DFT results

r2SCAN predicts that phosphorus-site antimony (Sb<sub>P</sub>) (site 3 of 3) in In<sub>6</sub>GaP<sub>7</sub> (R3) (1/14 substitution) has a cell parameter a of 11.00 angstrom, a unit-cell parameter c of 10.21 angstrom, a ⟨d⟩ from the doped site to its 4 NNs of 2.727 angstrom and a ΔV<sub>atom</sub>/V<sub>atom</sub> of 2.387 %.
PBEsol predicts that a WRhPtNi(1 0 0) slab (I-4m2) (9.5 Å thick film) has a WF of 5.16 eV.
HSE06 gives a neutral Ga vacancy (site 2 of 3) in Ba2PtZn3Ga4 (P-4m2) (30-atom cell) a DOS within ~0.4 eV of E<sub>F</sub> of 0.392 states/eV per atom.
HSE06 predicts that Cs2PdTe2 (Immm) has a formation energy per atom of -0.99 eV atom⁻¹.
SevenNet-l3i5 (machine-learned potential) gives In2CrAlO6 (R3) a Voigt–Reuss–Hill shear modulus of 82.93 GPa, a Hill-averaged Young's modulus of 214.1 GPa, a stiffness matrix element C11 of 318.4 GPa, a stiffness matrix element C12 of 147.2 GPa, a stiffness matrix element C13 of 102.7 GPa and a stiffness matrix element C33 of 227.9 GPa.
MACE-MPA-0 (machine-learned potential) gives Mg<sub>3</sub>ScNi<sub>4</sub> (P4/mmm) a formation energy per atom of -0.24 eV atom⁻¹.
HSEsol gives BaIr<sub>2</sub>B<sub>2</sub> (I4/mmm) a calculated E<sub>gap</sub> of 0.00 eV.
mBEEF predicts that the neutral indium vacancy (V<sub>In</sub>) (site 3 of 6) in In<sub>2</sub>NP (Cm) (36-atom host supercell) has a calculated E<sub>LUMO</sub> − E<sub>HOMO</sub> of 0.000 eV.